Relaxed structures from a DFT study of interstitial Cu at the P core of the Lomer edge dislocation in GaP (F-43m)

They can include metastable forms and reference structures, such as a clean host or a free molecule. Learned potentials proposed many of the starting structures, and made any amorphous part.

The defect in the dipole's cell (CuGa280P280, charge -2, net moment 1 μB), relaxed in r2SCAN:
561
Lattice="19.1433 -19.3605 -1.9294 19.1434 19.3605 1.9258 0 0 15.4207" pbc="T T T"
Ga 31.319 -6.155 -0.059
Ga 19.189 -17.297 -0.01
P 17.39 -15.857 -0.01
P 21.202 -15.916 -0.01
Ga 19.669 -11.769 -0.008
Ga 23.504 -11.803 -0.013
Ga 15.912 -11.683 -0.004
Ga 12.15 -11.523 -0.001
P 25.497 -10.46 -0.018
P 21.602 -10.386 -0.007
P 10.212 -10.267 -0.002
P 14.08 -10.272 -0.004
P 17.823 -10.345 -0.005
Ga 8.302 -6.423 -0.003
Ga 12.124 -6.423 -0.004
Ga 15.875 -6.318 -0.005
Ga 19.598 -6.224 -0.006
Ga 23.474 -6.197 -0.001
Ga 27.446 -6.107 -0.014
P 10.212 -5.167 -0.005
P 6.468 -5.031 -0.005
P 13.957 -5.031 -0.005
P 17.656 -4.845 -0.005
P 21.468 -4.828 0
P 25.371 -4.765 0.014
P 33.371 -4.797 -0.016
P 29.412 -4.704 -0.013
Ga 9 -1.194 -0.006
Ga 11.42 -1.195 -0.006
Ga 5.337 -0.791 -0.007
Ga 15.081 -0.791 -0.007
Ga 1.488 -0.713 -0.008
Ga 18.928 -0.711 -0.006
Ga 22.805 -0.665 0
Ga 35.896 -0.67 -0.01
Ga 26.707 -0.559 0.032
Ga 31.97 -0.61 0.007
P 18.824 -18.64 1.919
Ga 17.6 -14.504 1.921
Ga 21.411 -14.549 1.919
P 23.417 -13.199 1.917
P 19.557 -13.135 1.921
P 15.837 -13.007 1.923
Ga 10.213 -8.977 1.925
Ga 14.072 -8.979 1.924
Ga 17.829 -9.004 1.922
Ga 21.612 -8.993 1.92
Ga 25.501 -9.021 1.908
P 8.28 -7.714 1.924
P 12.145 -7.714 1.924
P 15.949 -7.634 1.923
P 19.692 -7.596 1.922
P 23.539 -7.611 1.922
P 27.424 -7.575 1.899
Ga 10.21 -3.888 1.923
Ga 6.588 -3.723 1.923
Ga 13.833 -3.724 1.923
Cu 30.059 -3.638 1.861
Ga 17.444 -3.487 1.923
Ga 21.239 -3.45 1.926
Ga 25.145 -3.351 1.943
Ga 33.588 -3.387 1.91
P 8.458 -2.434 1.921
P 11.962 -2.434 1.922
P 4.939 -2.129 1.922
P 15.481 -2.129 1.922
P 19.246 -2.059 1.925
P 23.066 -2.023 1.932
P 31.7 -1.974 1.904
P 35.639 -2.031 1.919
Ga 7.87 1.834 1.919
Ga 12.545 1.834 1.918
Ga 3.902 2.016 1.92
Ga 16.51 2.018 1.919
Ga 20.362 2.069 1.92
Ga 34.561 2.127 1.916
Ga 24.116 2.16 1.911
Ga 30.995 2.539 1.936
Ga 27.698 2.551 1.94
P 10.207 2.987 1.917
P 6.003 3.333 1.918
P 14.412 3.333 1.918
P 18.353 3.447 1.92
P 22.15 3.524 1.92
P 32.941 3.749 1.924
P 25.754 3.761 1.928
P 29.352 4.099 1.929
Ga 8.277 7.421 1.913
Ga 12.147 7.417 1.91
Ga 16.067 7.548 1.911
Ga 19.897 7.593 1.92
Ga 23.653 7.682 1.923
Ga 27.417 7.838 1.926
P 10.213 8.88 1.909
P 14.079 8.886 1.902
P 17.965 8.971 1.917
P 21.743 9.018 1.921
P 25.487 9.089 1.924
Ga 23.696 13.042 1.921
Ga 16.119 13.142 1.912
Ga 19.977 13.133 1.919
P 18.109 14.527 1.92
P 21.915 14.515 1.921
P 26.907 -1.803 1.997
Ga 29.162 -1.872 3.326
Ga 19.189 -17.297 3.849
P 21.202 -15.915 3.847
Ga 19.669 -11.769 3.849
Ga 23.506 -11.8 3.845
P 25.499 -10.454 3.841
P 21.602 -10.385 3.848
Ga 23.471 -6.198 3.85
Ga 31.345 -6.172 3.825
Ga 27.444 -6.117 3.813
P 29.431 -4.757 3.765
P 33.385 -4.785 3.841
Ga 8.999 -1.195 3.849
Ga 11.417 -1.195 3.85
Ga 5.342 -0.791 3.849
Ga 15.071 -0.791 3.849
Ga 1.498 -0.711 3.849
Ga 35.915 -0.663 3.846
Ga 32.014 -0.598 3.834
P 7.438 0.516 3.848
P 12.976 0.517 3.848
P 3.543 0.67 3.849
P 16.865 0.674 3.849
P 34.107 0.811 3.845
Ga 10.209 4.458 3.844
Ga 6.162 4.719 3.846
Ga 14.255 4.718 3.845
Ga 18.15 4.812 3.849
P 8.253 5.974 3.843
P 12.166 5.972 3.842
P 16.146 6.158 3.845
Ga 10.223 10.333 3.835
Ga 14.083 10.318 3.827
Ga 17.963 10.361 3.845
Ga 21.741 10.357 3.849
P 16.04 11.738 3.842
P 23.621 11.726 3.849
P 12.177 11.763 3.813
P 19.88 11.763 3.847
Ga 18.326 15.903 3.847
Ga 22.12 15.872 3.848
P 20.314 17.297 3.847
P 17.39 -15.855 3.851
Ga 15.912 -11.682 3.851
Ga 12.15 -11.524 3.854
P 10.212 -10.267 3.853
P 14.08 -10.272 3.852
P 17.823 -10.344 3.85
Ga 8.302 -6.425 3.852
Ga 12.123 -6.424 3.851
Ga 15.873 -6.319 3.851
Ga 19.594 -6.226 3.85
P 10.212 -5.168 3.85
P 6.47 -5.032 3.851
P 13.956 -5.032 3.85
P 17.652 -4.845 3.85
P 21.461 -4.829 3.851
P 25.36 -4.764 3.857
Ga 18.905 -0.708 3.851
Ga 22.752 -0.66 3.856
Ga 26.505 -0.474 3.903
P 20.715 0.73 3.853
P 24.496 0.884 3.878
P 30.466 1.246 3.856
P 28.2 1.264 3.864
Ga 21.953 4.871 3.854
Ga 25.657 5.079 3.856
Ga 33.043 5.071 3.851
Ga 29.354 5.345 3.855
P 19.999 6.232 3.85
P 23.722 6.361 3.853
P 27.421 6.557 3.854
P 31.286 6.556 3.852
Ga 25.497 10.381 3.851
Ga 29.392 -3.206 5.654
P 18.811 -18.643 5.776
Ga 17.6 -14.503 5.779
Ga 21.41 -14.549 5.775
P 23.416 -13.199 5.773
P 19.557 -13.134 5.777
P 15.838 -13.006 5.779
Ga 10.212 -8.977 5.781
Ga 14.071 -8.979 5.78
Ga 17.827 -9.004 5.779
Ga 21.609 -8.994 5.776
Ga 25.501 -9.015 5.769
Ga 29.358 -9.025 5.765
P 8.28 -7.714 5.78
P 12.145 -7.714 5.779
P 15.948 -7.634 5.779
P 19.69 -7.596 5.779
P 23.535 -7.611 5.776
P 27.424 -7.56 5.756
Ga 10.21 -3.888 5.778
Ga 6.586 -3.723 5.778
Ga 13.834 -3.723 5.778
Ga 17.446 -3.486 5.777
Ga 21.244 -3.452 5.777
Ga 33.548 -3.368 5.764
Ga 25.154 -3.342 5.779
P 8.457 -2.434 5.778
P 11.962 -2.434 5.778
P 4.936 -2.13 5.777
P 15.481 -2.129 5.776
P 19.249 -2.058 5.778
P 23.072 -2.023 5.778
P 35.621 -2.03 5.769
P 26.975 -1.852 5.795
P 31.678 -1.921 5.777
Ga 7.869 1.834 5.776
Ga 12.545 1.834 5.776
Ga 3.902 2.017 5.777
Ga 16.509 2.018 5.778
Ga 20.361 2.069 5.784
Ga 34.56 2.128 5.775
Ga 24.106 2.173 5.82
Ga 30.995 2.542 5.775
Ga 27.699 2.559 5.782
P 10.207 2.988 5.773
P 6.003 3.333 5.774
P 14.411 3.333 5.775
P 18.352 3.448 5.779
P 22.143 3.532 5.794
P 25.753 3.766 5.789
P 32.942 3.75 5.779
P 29.354 4.105 5.784
Ga 8.277 7.424 5.771
Ga 12.147 7.421 5.771
Ga 16.063 7.554 5.773
Ga 19.895 7.595 5.779
Ga 23.652 7.683 5.782
Ga 27.417 7.838 5.781
P 10.214 8.883 5.767
P 14.074 8.897 5.768
P 17.964 8.973 5.775
P 21.742 9.019 5.778
P 25.487 9.089 5.78
Ga 23.698 13.041 5.777
Ga 16.122 13.146 5.772
Ga 19.981 13.132 5.775
P 18.116 14.527 5.774
P 21.919 14.514 5.776
P 29.355 -4.646 7.649
Ga 19.183 -17.3 7.704
P 17.384 -15.859 7.708
P 21.197 -15.918 7.702
Ga 19.668 -11.768 7.705
Ga 23.504 -11.801 7.7
Ga 15.911 -11.682 7.707
Ga 12.15 -11.522 7.71
P 25.497 -10.455 7.696
P 21.601 -10.386 7.704
P 10.213 -10.265 7.709
P 14.08 -10.271 7.708
P 17.822 -10.345 7.707
Ga 8.3 -6.423 7.707
Ga 12.122 -6.423 7.707
Ga 15.873 -6.318 7.707
Ga 19.594 -6.225 7.707
Ga 23.458 -6.204 7.704
Ga 27.396 -6.111 7.679
Ga 31.312 -6.117 7.678
P 10.211 -5.167 7.706
P 6.466 -5.031 7.706
P 13.956 -5.031 7.706
P 17.654 -4.845 7.705
P 21.462 -4.828 7.705
P 25.348 -4.764 7.698
P 33.361 -4.776 7.689
Ga 9 -1.194 7.705
Ga 11.419 -1.195 7.705
Ga 5.336 -0.791 7.705
Ga 15.08 -0.791 7.705
Ga 1.487 -0.713 7.705
Ga 18.927 -0.71 7.707
Ga 22.804 -0.661 7.709
Ga 35.893 -0.669 7.699
Ga 26.681 -0.562 7.715
Ga 31.98 -0.585 7.69
P 7.435 0.515 7.703
P 12.981 0.515 7.703
P 3.536 0.668 7.704
P 16.878 0.67 7.705
P 20.744 0.722 7.709
P 24.59 0.834 7.735
P 34.086 0.805 7.708
P 28.218 1.268 7.706
P 30.468 1.259 7.703
Ga 10.208 4.457 7.701
Ga 6.162 4.718 7.702
Ga 14.256 4.717 7.702
Ga 18.151 4.811 7.707
Ga 21.951 4.875 7.722
Ga 25.66 5.083 7.715
Ga 33.045 5.073 7.705
Ga 29.355 5.347 7.712
P 8.253 5.973 7.699
P 12.165 5.971 7.699
P 16.147 6.158 7.702
P 19.998 6.235 7.711
P 23.722 6.362 7.711
P 27.423 6.56 7.711
P 31.288 6.558 7.709
Ga 14.082 10.325 7.703
Ga 17.963 10.361 7.704
Ga 21.741 10.357 7.707
Ga 25.497 10.382 7.708
P 16.039 11.74 7.701
P 23.62 11.727 7.706
P 12.167 11.773 7.698
P 19.878 11.763 7.704
Ga 18.314 15.906 7.699
Ga 22.115 15.873 7.703
P 20.308 17.298 7.702
P 18.798 -18.648 9.629
Ga 21.408 -14.551 9.629
Ga 17.599 -14.503 9.633
P 23.414 -13.201 9.627
P 19.556 -13.135 9.632
P 15.836 -13.007 9.635
Ga 10.212 -8.975 9.637
Ga 14.071 -8.978 9.636
Ga 17.827 -9.004 9.634
Ga 21.608 -8.995 9.632
Ga 25.494 -9.019 9.623
Ga 29.352 -9.025 9.617
P 8.279 -7.713 9.636
P 12.145 -7.713 9.635
P 15.949 -7.633 9.635
P 19.69 -7.595 9.634
P 23.534 -7.61 9.633
P 27.418 -7.558 9.612
Ga 10.211 -3.887 9.633
Ga 6.581 -3.721 9.633
Ga 13.84 -3.722 9.633
Ga 17.466 -3.486 9.633
Ga 21.288 -3.452 9.633
Ga 25.231 -3.375 9.632
Ga 33.479 -3.382 9.62
Ga 29.349 -3.244 9.591
P 8.455 -2.434 9.633
P 11.966 -2.434 9.633
P 4.926 -2.131 9.632
P 15.494 -2.131 9.631
P 19.28 -2.064 9.633
P 23.14 -2.03 9.634
P 35.566 -2.035 9.625
P 27.141 -1.919 9.636
P 31.56 -1.932 9.619
Ga 7.867 1.833 9.63
Ga 12.55 1.832 9.63
Ga 3.898 2.015 9.632
Ga 16.518 2.015 9.633
Ga 20.377 2.064 9.638
Ga 34.552 2.121 9.635
Ga 27.697 2.548 9.63
Ga 31 2.542 9.627
P 10.208 2.985 9.628
P 6 3.331 9.629
P 14.417 3.33 9.629
P 18.363 3.442 9.632
P 22.165 3.517 9.647
P 25.756 3.761 9.642
P 32.943 3.753 9.634
P 29.352 4.097 9.637
Ga 8.274 7.422 9.627
Ga 12.145 7.419 9.626
Ga 16.065 7.551 9.631
Ga 19.894 7.597 9.637
Ga 23.654 7.684 9.638
Ga 27.419 7.84 9.638
P 10.21 8.883 9.622
P 14.073 8.893 9.628
P 17.963 8.974 9.632
P 21.742 9.019 9.635
P 25.488 9.091 9.636
Ga 23.693 13.043 9.633
Ga 16.11 13.148 9.627
Ga 19.972 13.135 9.631
P 18.101 14.529 9.627
P 21.911 14.515 9.631
Ga 24.136 2.139 9.658
Ga 27.39 -6.128 11.548
Ga 31.318 -6.135 11.539
P 29.353 -4.658 11.529
Ga 14.072 10.334 11.549
P 12.148 11.794 11.537
Ga 19.183 -17.301 11.556
P 17.381 -15.864 11.556
P 21.197 -15.919 11.555
Ga 19.669 -11.768 11.559
Ga 23.503 -11.802 11.554
Ga 15.911 -11.682 11.562
Ga 12.149 -11.523 11.564
P 25.496 -10.457 11.55
P 21.602 -10.385 11.559
P 10.212 -10.266 11.564
P 14.079 -10.272 11.562
P 17.822 -10.345 11.561
Ga 8.3 -6.422 11.563
Ga 12.123 -6.422 11.562
Ga 15.876 -6.316 11.562
Ga 19.599 -6.223 11.561
Ga 23.462 -6.204 11.562
P 10.211 -5.167 11.561
P 6.465 -5.03 11.561
P 13.958 -5.031 11.561
P 17.658 -4.844 11.561
P 21.471 -4.827 11.562
P 25.36 -4.767 11.566
P 33.351 -4.778 11.551
Ga 9 -1.194 11.559
Ga 11.421 -1.195 11.56
Ga 5.332 -0.793 11.559
Ga 15.089 -0.793 11.559
Ga 1.477 -0.716 11.559
Ga 18.944 -0.714 11.561
Ga 22.834 -0.671 11.566
Ga 35.875 -0.676 11.556
Ga 26.784 -0.6 11.589
Ga 31.924 -0.601 11.561
P 7.433 0.513 11.557
P 12.986 0.513 11.557
P 3.53 0.666 11.558
P 16.889 0.667 11.558
P 20.766 0.715 11.562
P 24.647 0.795 11.572
P 34.057 0.786 11.558
P 28.23 1.279 11.569
P 30.472 1.274 11.567
Ga 10.208 4.454 11.554
Ga 6.16 4.716 11.556
Ga 14.258 4.714 11.556
Ga 18.157 4.807 11.559
Ga 21.956 4.869 11.568
Ga 25.664 5.08 11.567
Ga 33.042 5.072 11.562
Ga 29.356 5.341 11.565
P 8.251 5.97 11.553
P 12.165 5.968 11.552
P 16.151 6.151 11.554
P 20.003 6.232 11.562
P 23.726 6.359 11.565
P 27.426 6.558 11.565
P 31.285 6.556 11.563
Ga 17.958 10.364 11.558
Ga 21.738 10.359 11.561
Ga 25.496 10.384 11.563
P 16.031 11.744 11.555
P 23.618 11.728 11.561
P 19.874 11.765 11.559
Ga 18.277 15.905 11.556
Ga 22.099 15.874 11.558
P 20.283 17.294 11.557
P 18.812 -18.644 13.484
Ga 21.409 -14.551 13.482
Ga 17.599 -14.505 13.483
P 23.414 -13.201 13.481
P 19.556 -13.136 13.485
P 15.837 -13.007 13.489
Ga 10.213 -8.976 13.491
Ga 14.072 -8.979 13.489
Ga 17.829 -9.003 13.488
Ga 21.611 -8.993 13.488
Ga 25.499 -9.02 13.477
P 8.28 -7.713 13.49
P 12.145 -7.713 13.489
P 15.949 -7.634 13.488
P 19.692 -7.595 13.488
P 23.538 -7.609 13.49
P 27.42 -7.565 13.477
Ga 10.211 -3.887 13.489
Ga 6.582 -3.721 13.488
Ga 13.841 -3.721 13.488
Ga 17.466 -3.485 13.489
Ga 21.289 -3.452 13.493
Ga 25.237 -3.373 13.508
Ga 33.487 -3.388 13.489
Ga 29.377 -3.292 13.513
P 8.456 -2.434 13.487
P 11.966 -2.434 13.488
P 4.927 -2.131 13.487
P 15.495 -2.131 13.487
P 19.28 -2.064 13.49
P 23.141 -2.031 13.496
P 35.571 -2.037 13.485
P 27.152 -1.928 13.53
P 31.567 -1.944 13.49
Ga 7.867 1.832 13.484
Ga 12.55 1.831 13.484
Ga 3.898 2.014 13.485
Ga 16.52 2.014 13.484
Ga 20.379 2.061 13.486
Ga 24.147 2.132 13.488
Ga 34.547 2.116 13.485
Ga 31 2.54 13.505
Ga 27.703 2.552 13.502
P 10.208 2.984 13.482
P 5.999 3.33 13.483
P 14.418 3.329 13.483
P 18.366 3.44 13.485
P 22.173 3.508 13.487
P 25.76 3.76 13.493
P 32.943 3.752 13.491
P 29.356 4.099 13.495
Ga 8.274 7.42 13.478
Ga 12.144 7.417 13.477
Ga 16.066 7.549 13.477
Ga 19.894 7.596 13.486
Ga 23.654 7.683 13.49
Ga 27.418 7.839 13.492
P 10.209 8.88 13.473
P 14.074 8.889 13.469
P 17.963 8.972 13.483
P 21.743 9.018 13.488
P 25.488 9.09 13.49
Ga 23.691 13.044 13.488
Ga 16.107 13.149 13.482
Ga 19.968 13.136 13.486
P 18.095 14.53 13.485
P 21.908 14.515 13.486
P 7.436 0.515 15.413
P 12.982 0.515 15.413
P 3.537 0.668 15.413
P 16.879 0.67 15.414
P 20.746 0.721 15.417
P 24.601 0.822 15.414
P 34.081 0.796 15.41
P 28.224 1.273 15.429
P 30.473 1.252 15.429
Ga 10.208 4.454 15.408
Ga 6.161 4.717 15.41
Ga 14.257 4.715 15.408
Ga 18.154 4.808 15.409
Ga 21.956 4.868 15.41
Ga 25.661 5.079 15.42
Ga 33.043 5.071 15.419
Ga 29.354 5.344 15.423
P 8.252 5.971 15.407
P 12.165 5.968 15.405
P 16.15 6.153 15.405
P 20.002 6.231 15.411
P 23.724 6.359 15.417
P 27.423 6.558 15.419
P 31.286 6.556 15.418
Ga 10.212 10.33 15.399
Ga 14.084 10.317 15.392
Ga 17.963 10.36 15.41
Ga 21.74 10.358 15.414
Ga 25.497 10.382 15.417
P 16.037 11.737 15.405
P 23.619 11.727 15.415
P 12.166 11.761 15.378
P 19.877 11.764 15.412
Ga 18.281 15.905 15.415
Ga 22.101 15.874 15.414
P 20.286 17.294 15.413
